Within r2SCAN, Sb at the Σ13 (510)[001] symmetric tilt grain boundary in bcc Mo (one solute atom per 0.76 nm²) (remark: only its sign was checked against measurements) is found to have a change in Griffith work of interfacial separation per solute atom (Rice-Wang, negative if embrittling), solute kept at the site where cleavage finds it of -2.07 eV and a solute-induced change in work of separation, without solute migration to a more stable surface site of -0.44 J/m^2.